Computed values

Crystal & Symmetry & Method & Remark & θ$_{D}$^el [K] \\
\hline
SrMg$_{2}$Rh & Cmcm & GGA-PBEsol & - & 280.9 \\
MnPt$_{4}$Zn$_{3}$ & Pmmm & PET-OMat-S (machine-learned potential) & - & 284.5 \\
Sr3Ca3As4P2 & P-62m & MACE-MPA-0 (machine-learned potential) & - & 297.6 \\
W$_{2}$CoRuCu$_{3}$Ni & C2/m & PET-OMat-S (machine-learned potential) & - & 313.1 \\
Sr$_{2}$Au$_{3}$ & Cmcm & PET-OMAD-S (machine-learned potential) & - & 150.3 \\
ordered Sr$_{2}$Mg$_{0.5}$Zn$_{0.5}$As$_{2}$ & Cm & MACE-MPA-0+D3(BJ) (machine-learned potential) & - & 257.3 \\
ordered Zn$_{0.5}$Cd$_{0.5}$Sn$_{3}$Te$_{4}$ & I4/mmm & PET-MAD-S 1.6 (machine-learned potential) & - & 191.7 \\
Ca$_{2}$Ir$_{2}$RuAu & C2/m & GGA-PBEsol & - & 289.8 \\
Cd2Zn3S2Se3 & R3m & GGA-PBEsol & - & 247.4 \\
CuAg$_{3}$Ge$_{4}$P$_{4}$S$_{4}$ & R3m & PET-MAD-S 1.6 (machine-learned potential) & - & 305.8 \\
Ru$_{2}$PtCuAl$_{2}$ & Cmmm & GGA-PBEsol & - & 423.7 \\
ordered Mg$_{0.2}$Cd$_{0.6}$Hg$_{0.2}$Se$_{0.2}$Te$_{0.8}$ & Cm & HSE & - & 167.3 \\
GaAlBAs3 & Imm2 & MACE-MPA-0 (machine-learned potential) & - & 336.7 \\
Zr$_{5}$Pt & Cmmm & EAM (force field) & doubtful: it relaxed to a cell whose proportions differ from the given one's by over 8% & 203.1 \\
WInO$_{4}$ & C2/m & PET-OMat-S (machine-learned potential) & doubtful: it relaxed to a cell whose proportions differ from the given one's by over 8% & 442.9 \\
ordered CrSn$_{0.5}$Si$_{1.5}$ & C2 & PET-OMat-S (machine-learned potential) & - & 475.4 \\